DFT results

Formula, Case, Method, Remark, ΔE_b C 1s relative to C bonded to 3 H and N in PDMAT vapor [eV]
"hydroxylated monoclinic HfO2(-111), with 2.3 terminal OH and 2.3 bridging OH per nm²", "C atom (bonded to 3 H and N; one of 10 alike) of intact adsorbed Ta(NMe2)5, coverage 0.76 per nm²", PBEsol ΔSCF on r2SCAN+rVV10 geometries, "not checked against measurements; at best metastable, as a reacted form is lower", -0.42